Simulation summary

| compound | space group | case | method | remark | result |
|---|---|---|---|---|---|
| Si-terminated MnP-type RhSi(011) slab with O in a subsurface interstitial position | - | axes b < a < c, weakest-bound atom of a 10.1 O atoms/nm² adlayer (8 per cell), rest left on the surface, most stable site 2.15–4.3 Å below the surface | rev-vdW-DF2 | this method missed its lab check on pure metals; the layer reconstructs the surface, and other reconstructions may be lower; a whole plane shifted sideways, so it may depend on the slab's size; reference state: metastable, as a structure with a displaced host atom lies over 1 eV lower | relative energy (on-surface oxygen taken as zero) 0.85 eV |
| In-Zn-O in the amorphous phase (In:Zn at. ratio 1:1) | - | O atom (bonded to 2 In and 2 Zn; 3.31 Å from the defect) at an O vacancy (charge +2; the missing O was bonded to 4 In; nearest metals In at 2.6 Å, In at 2.7 Å, In at 2.7 Å, In at 2.8 Å and Zn at 3.4 Å) | LAK on r²SCAN geometries | such values missed their lab check; a learned potential made the glass; includes a lasting rearrangement of the glass | oxygen-17 quadrupolar coupling C_Q 0.87 MHz |
| adsorbate-free θ-phase TaN(0001) with Ta as the top layer | - | ordered monolayer of the amine C12H27N (R-NH2 → RNH2*, R = dodecyl), 1-molecule cell, 4.48 molecules/nm² | rev-vdW-DF2 | this kind of calculation missed its lab check; such changes were mostly too negative | coating-induced work function change -2.84 eV |
| 6-fold site of α-AlF3(01-12) | - | reaction Al(CH3)3* → Al vacancy + Al(CH3)3(g) at a top Al atom (originally bonded to 6 F), periodic surface cell, 1.92 nm² in area | HSE06-D3(BJ)//r²SCAN+rVV10 | not checked against measurements | desorption energy (E_des) of the etch product 3.34 eV |
| silicon carbide (SiC) | F-43m | substitutional Ge on the Si site at the C core of the Lomer edge dislocation, Burgers vector 1/2⟨110⟩, line along ⟨110⟩, glide plane (001), core structure: 5/7 ring, one defect per 12.3 Å of line | r²SCAN | the crystal between the cell's cores is strongly sheared | distance between Ge and its closest neighboring atom at the core, charge 0 2.01 angstrom; Löwdin Q(Ge), core site, charge state 0 0.81 e; core-centre distance of the minimum-energy site, charge 0 3.1 angstrom; percentage excess in Voronoi volume, in the pristine core, at its preferred site in charge state 0 19.8 % |
| non-crystalline Al2O3 layer over a non-crystalline InGaZnO4 underlayer | - | O atom (bonded to 2 Ga at 1.88 to 1.89 Å and 1 Zn at 1.94 Å; 3.2 Å from the defect's centre; 1.1 Å into the amorphous InGaZnO4 from the interface) at an O vacancy with added S (charge 0; 0.3 Å into the amorphous Al2O3 from the interface) in a stack | PBEsol ΔSCF on HSE06 geometries | atoms' shifts narrowly missed their lab check; one small model of the interface; includes a wider rearrangement of the stack | ΔEB(O 1s) referenced to the average line position inside the a-InGaZnO4 layer without the defect -0.54 eV; O 1s initial-state shift with respect to the average binding energy in the interior of the amorphous InGaZnO4 without the defect -0.82 eV; O 1s binding energy shift arising from final-state effects, relative to the average line inside the amorphous InGaZnO4 in the absence of the defect 0.28 eV |
| silicon-I | - | W_{Si}, q = -1, 1 unpaired spin, without phonon-carrier scattering | HSE06 (partly with r²SCAN force constants) + T-matrix and Boltzmann transport | the same calculation in r2SCAN missed its lab check on dopants that give free carriers; leaves out scattering by the defect's spin or reorientation; from a small supercell, whose images affect the defect strongly; the force constants are rough | lattice contribution to the thermal conductivity at 300 K with 1 × 10¹⁷ defects per cm³ 172 W/mK; phonon heat conductivity for 1 × 10¹⁸ defects per cubic centimetre at 300 K 161 W/mK; kL (300 K, defect conc. 1e19 cm⁻³) 122 W/mK; lattice thermal conductivity κL (300 K, 1e20 defects/cm³) 56.9 W/mK |
| titanium monosilicide (TiSi) | Pnma | freestanding 1.75 nm thick membrane with (001) surface orientation, made, film of 28 atomic layers at 300 K, two Si/Ti surface layers, each 1.13 Å from the adjacent Si/Ti layer as cleaved, current flow parallel to [100] | RPBE on rescaled r²SCAN geometries | not checked against measurements | width-normalized ballistic conductance 4.75 G₀/nm; Sharvin conductance per unit cross section GSh/A 0.208 ×10¹⁵ S/m²; per-area ballistic conductance ratio (G/A)/(G/A)_bulk 0.857; ratio of electrical conductivity to that of the bulk for a common constant relaxation time 0.455 |
| Mg-doped polar orthorhombic Hf0.5Zr0.5O2 (Pca2₁) with Mg on 6.25% of cation sites and charge-compensating vacancies on 3.12% of O sites | - | uniform cation-plane-crossing switching path through Pbcm (oxygen crosses), (001) film, ε_biax = +2%, one quasirandom Hf15Zr15Mg2O62 cell | PBEsol | the same calculation in r2SCAN+rVV10 missed its lab check; real films switch at far lower fields | intrinsic Ec from the steepest slope of the path (forward) 26.0 MV/cm; intrinsic coercive field for backward switching, from the steepest slope of the energy path 12.4 MV/cm |
| gaseous GeMeBr | - | name: bromo(methyl)germanium | G0W0@ωB97X-D3(BJ)//ωB97X-D3(BJ) | - | EB of occupied level 1 (numbered from the HOMO, degenerate levels grouped) 9.1 eV; EB of occupied level 2 (numbered from the HOMO, degenerate levels grouped) 10.7 eV; EB of occupied level 3 (numbered from the HOMO, degenerate levels grouped) 11.6 eV; EB of occupied level 4 (numbered from the HOMO, degenerate levels grouped) 14.5 eV; EB of occupied level 5 (numbered from the HOMO, degenerate levels grouped) 16.3 eV |
| Cu_Ga near the a-Al2O3/a-InGa3Zn2O8 interface | - | 0.4 Å into the amorphous InGa3Zn2O8 from interface 1, at a site bonded to 4 O, Fermi level at the VBM of amorphous InGa3Zn2O8, against fcc Cu and α-Ga | HSE06 | one site in one model; a hybrid's energy for a metal is a doubtful reference; not checked against measurements | formation energy of the defect with charge q = 0 4.63 eV; formation energy of the defect with charge q = -1 5.91 eV |
| near-interface O vacancy with both H and F added, for a-SiO2 on a-InGaZnO4 | - | in the amorphous InGaZnO4, 1.2 Å away from interface 2 | HSE06 | one site in one model; not checked against measurements | H + F binding energy vs. free atoms, positive when bound, at fixed charge state +1 7.43 eV; H + F binding energy vs. free atoms, positive when bound, at fixed charge state 0 7.12 eV; energy released on binding a free H atom and a free F atom, EF = E_CBM of a-InGaZnO4 7.30 eV |
| monoclinic hafnium oxide | P21/c | S_{O}–Si_{Hf}, charge -1, spin 1/2, on the O site with 4 Hf at a mean 2.20 Å, about C1 symmetry, nucleus: O with 1 Si at 1.70 Å and 2 Hf at 2.12 to 2.13 Å, 1.7 Å from the atom with the most spin | r²SCAN on HSE06 geometries | this charge is never the stable one; in a test radical the isotropic part was over 25% off the all-electron value | isotropic ¹⁷O hyperfine constant A_iso -57.3 MHz; anisotropic ¹⁷O hyperfine coupling constant b (A∥ = a + 2b) -6.75 MHz |
| zinc-blende indium phosphide | F-43m | C_{P}–Vac_{P}, charge +1, spin 1/2, about Cs symmetry, nucleus: P with 4 In at 2.54 to 2.59 Å, 2.54 Å from the atom with the most spin, mean of 2 alike | HSE06 | this charge is never the stable one | integrated spin magnetization in the atom's Voronoi volume 0.028 electrons; s-orbital spin population in the atom's PAW sphere 0.001 electrons; local p-channel spin population (PAW-sphere projection) 0.011 electrons; atomic d spin population ρd (PAW sphere) 0.001 electrons |
| gas-phase reaction Cu(acac)2 + SiCl4 → Cu(acac)Cl + SiCl3OC(CH3)(CHC(CH3)(O)) | - | acac: acetylacetonate | r²SCAN-D4//ωB97X-D3(BJ) | not checked against measurements | heat of reaction ΔH at 298 K 38.5 kJ mol⁻¹ |
| rutile TiO2 with 1 Dy_Ti and 1 H_i per 16-f.u. cell | - | lowest-energy configuration in the search, zero-stress geometry, symmetry P1, a ≤ b along the parent rutile axes | LDA | not checked against measurements; the rutile cell can't hold a distortion that may lower it; undoped rutile TiO2 comes out much too soft; includes local shifts around the defects | average polar displacement of Ti along a 0.011 angstrom; b component of the average Ti polar displacement 0.019 angstrom; average Ti polar off-centering along c 0.018 angstrom |